Computed values

- α-cristobalite SiO₂(101) slab with 4.9 Si–H units per nm², one impact of a neutral 25 eV Ar atom, straight down the normal, aimed 0.66 Å off the H atom sitting 0.8 Å above the top and 1.16 Å off the Si atom sitting 0.5 Å below the top, slab at 0 K: RPBE on r2SCAN geometries (remark: not checked against measurements; an atom too slow to escape was removed all the same; one trajectory, not a mean) net energy change of the relaxed slab plus any departed species at rest, relative to the pristine slab and the free projectile 4.05 eV
- adsorbate-free buckled-dimer Si(100)-p(2×2) surface, one impact of a neutral 25 eV Xe atom, impacting along the normal, in-plane distances 1.79 Å from the uppermost Si and 0.84 Å from an Si 1.4 Å below the top, at 0 K: r²SCAN (remark: not checked against measurements; a longer run might end differently; not converged with the k-mesh; one trajectory, not a mean) net energy change of the relaxed slab plus any departed species at rest, relative to the pristine slab and the free projectile 5.27 eV
- hydroxylated α-Al2O3(0001), with 15.3 bridging OH per nm², one impact of a neutral 50 eV Ar atom, incident along the normal, on a line that passes 1.44 Å from H 0.8 Å above the top and 0.95 Å from O at the top, slab at 0 K: RPBE on r2SCAN geometries (remark: not checked against measurements; a longer run might end differently; one trajectory, not a mean) net energy change of the relaxed slab plus any departed species at rest, relative to the pristine slab and the free projectile 2.73 eV
- β-Si3N4(0001) with 6.0 NH2 and 6.0 NH per nm², one impact of a neutral 50 eV Ar atom, incident along the normal, aimed at a point 0.1 Å from the highest Si atom, on a line that passes 0.52 Å from H 0.9 Å above the top and 0.98 Å from N at the top, slab at 0 K: r2SCAN+rVV10 on r2SCAN geometries (remark: not checked against measurements; a longer run might end differently; one trajectory, not a mean) net energy change of the relaxed slab plus any departed species at rest, relative to the pristine slab and the free projectile 5.54 eV
- initially bare monoclinic HfO2(-111), after adding 10.7 HF per nm², one impact of a neutral 25 eV Ar atom, incident along the normal, aimed at a point 0.1 Å from the highest Hf atom, on a line that passes 1.08 Å from F 1.5 Å above the top and 1.79 Å from F 0.9 Å above the top, slab at 0 K: PBEsol on r2SCAN geometries (remark: not checked against measurements; a longer run might end differently; one trajectory, not a mean) net energy change of the relaxed slab plus any departed species at rest, relative to the pristine slab and the free projectile 2.62 eV
- uncovered Cu(111) substrate, one impact of a neutral 50 eV Ar atom, impact along the surface normal, target point offset 0.1 Å from the highest Cu, lateral distances 0.10 Å to top Cu and 1.36 Å to subsurface Cu (2.1 Å deep), substrate temperature 0 K: RPBE on r2SCAN geometries (remark: not checked against measurements; a longer run might end differently; one trajectory, not a mean; too near zero to tell its sign) net energy change of the relaxed slab plus any departed species at rest, relative to the pristine slab and the free projectile -0.11 eV
- GaN(0001) covered with ¾ Cl per top-layer Ga, one impact of a neutral 25 eV Ar atom, straight down the normal, aimed 1.42 Å off the Cl atom sitting 1.8 Å above the top and 0.16 Å off the Ga atom sitting 0.1 Å below the top, slab at 0 K: PBEsol on r2SCAN geometries (remark: not checked against measurements; one trajectory, not a mean; too near zero to tell its sign) net energy change of the relaxed slab plus any departed species at rest, relative to the pristine slab and the free projectile 0.19 eV
- Cl-terminated Si₀.₅Ge₀.₅(100)-(2×1) (one Cl per dimer atom), one impact of a neutral 35 eV Ar atom, impinging along the normal, aimed 0.1 Å from the highest Si, with the line 0.64 Å from an Cl atom 1.9 Å over the top and 0.10 Å from an Si atom in the top level, surface at 0 K: RPBE on r2SCAN geometries (remark: not checked against measurements; the slab is thin for this impact; one trajectory, not a mean) net energy change of the relaxed slab plus any departed species at rest, relative to the pristine slab and the free projectile 5.02 eV
- uncovered Mo(110) substrate, one impact of a neutral 5 eV Cl atom, impacting along the normal, in-plane distances 0.87 Å from the uppermost Mo and 0.84 Å from an Mo 2.1 Å below the top, at 0 K: PBEsol on r2SCAN geometries (remark: not checked against measurements; one trajectory, not a mean) long-term energy change, relaxed Cl-bearing slab and sputtered species at rest, relative to the intact slab plus the free Cl projectile -4.64 eV